| Formula | Symmetry | Functional | Bulk modulus [GPa] |
|---|---|---|---|
| ZrAl7 | Fm-3m | PBEsol | 92 |
| ReMoS3Te | P3m1, No. 156 | optPBE-vdW | 44 |
| Rb2Sc2F4BrCl3 | I4mm | PET-MAD-S 1.6 (machine-learned potential) | 43 |
| SrAuIn2Ge | I4mm, No. 107 | HSE03 | 57 |
| Ti3TaRu4 | P4/mmm, No. 123 | PET-OMat-S (machine-learned potential) | 215 |
| ReSSe | F-43m, No. 216 | MACE-MPA-0 (machine-learned potential) | 97 |
| Cr3Ru | Immm, No. 71 | HSE06 | 304 |
| K3MgCdBiO6 | C2, No. 5 | PBEsol | 84 |